RuNi<sub>2</sub>Pt<sub>2</sub>Pd [P4/mmm] was studied in SCAN+rVV10 (remark: doubtful: it includes the strain energy of another functional's geometry), where its formation enthalpy equals -0.1 eV per atom. Within PET-MAD-S 1.6+D3(BJ) (machine-learned potential), NaAu<sub>3</sub>HfTe<sub>4</sub> [P-43m] ((001) plane strained biaxially by +2.4%) is found to have a V/N of 31 Å^3/atom. Within DFT-PBEsol, FeC<sub>4</sub>N<sub>6</sub> [P4<sub>2</sub>/mnm] (remark: doubtful) is found to have an average electronic part of the relative permittivity of 4.950 and an orientationally averaged refractive index in the long-wavelength limit of 2.225. Mg3IrO6 [R-3] was studied in DFT-PBEsol, where its DOS within ~0.4 eV of E<sub>F</sub> equals 0.618 states/eV per atom. PdNi<sub>2</sub>Ag<sub>2</sub>In [P3m1] was studied in RPA@r²SCAN (remark: doubtful: it includes the strain energy of another functional's geometry), where its formation enthalpy equals 0.0 eV per atom. Within SevenNet-l3i5 (machine-learned potential), KPbF<sub>3</sub> [Pm-3m] is found to have a formation enthalpy of -2.5 eV per atom. Within DFT-PBEsol, LiHfRhPb [F-43m] (remark: without LO-TO splitting) is found to have a highest-frequency Γ mode without LO–TO splitting of 371 cm⁻¹. Pt<sub>2</sub>CuZn [Pmmm] was studied in PET-OMAD-S (machine-learned potential), where its V/N equals 14 Å^3/atom. Within DFT-PBEsol, CaReSb2 [P4/nmm] (on the lattice of CaMnSb2) is found to have a DOS within ~0.2 eV of E<sub>F</sub> of 0.694 states/eV per atom. Within DFT-PBEsol, Ru<sub>4</sub>IrCoSi<sub>2</sub> [P-4m2] is found to have a V/N of 13 Å^3/atom. RbCdCl<sub>2</sub>Br [P4/mmm] (uniaxially strained by +2% along [001]) was studied in r²SCAN0, where its V/N equals 30 Å^3/atom. Within MACE-MPA-0 (machine-learned potential), La<sub>2</sub>RhAl<sub>4</sub>Ge<sub>2</sub> [I4/mmm] is found to have a lowest optical phonon frequency at Γ (imaginary shown as negative) of 71.30 cm⁻¹. Within DFT-r2SCAN, In<sub>5</sub>P<sub>2</sub>BiSb<sub>2</sub> [R3m] is found to have a formation enthalpy of -0.2 eV per atom. Experimentally, TiO2 (rutile, P42/mnm) has a density of 4.2 g/cm³. TiO<sub>2</sub> [P6<sub>3</sub>/mmc] was studied in DFT-r2SCAN, where its a-axis lattice constant equals 5.915 Å, its lattice constant c equals 9.643 Å, its density equals 1.815 g/cm^3, its avg. NN distance r<sub>NN</sub> equals 1.810 Å and its shortest Ti–X distance (X any atom) equals 1.810 Å. Within PET-OMAD-S+D3(BJ) (machine-learned potential), C<sub>10</sub>H<sub>12</sub>N<sub>2</sub>O<sub>8</sub>S<sub>2</sub> [P-1] (at 0.5 GPa) is found to have a lowest optical phonon frequency at Γ (imaginary shown as negative) of 13.06 cm⁻¹. Within DFT-r2SCAN, Sr2CoCuP2 [P-6m2] is found to have a theoretical bandgap of 0.0 eV. LiAlSe2 [Fdd2, No. 43] was studied in DFT-HSE06 (remark: doubtful: a label or description may not fit the structure that was computed), where its a-axis lattice constant equals 8.296 Å and its cell length b equals 8.294 Å. V<sub>8</sub>Au [I4/mmm] (uniaxially strained by +1% along [001]) was studied in DFT-r2SCAN, where its a-axis lattice constant equals 8.899 Å, its lattice constant c equals 3.122 Å, its density equals 8.120 g/cm^3, its avg. NN distance r<sub>NN</sub> equals 2.549 Å, its distance from gold to the closest atom in its first coordination shell equals 2.691 Å and its d<sub>max</sub> from Au to its first coordination shell equals 3.122 Å. β-TeO2 [Pbca] (+1.6% uniaxial strain along [001]) was studied in rev-vdW-DF2, where its elastic strain energy equals 0.236 meV atom⁻¹ and its σ (uniaxial, tension positive) equals 0.449 GPa. Within rMS-RPBEl, Sc3Ga [I4/mmm] is found to have a formation enthalpy of -0.3 eV per atom. ZrFeRhIn [F-43m] was studied in MACE-MPA-0 (machine-learned potential) (remark: without LO-TO splitting), where its highest-frequency Γ mode without LO–TO splitting equals 174 cm⁻¹. Within HSE12, Ga5Al3Se5S3 [P3m1] (at 1.5 GPa) is found to have a theoretical minimum direct band gap of 2.643 eV. Within MGGAC, RhC6N6H3 [P-31m] is found to have a theoretical minimum direct band gap of 6.017 eV. C4H11NO2Se [Pmn21] (on the lattice of C4H11NO2S) was studied in rev-vdW-DF2, where its theoretical bandgap equals 4.2 eV.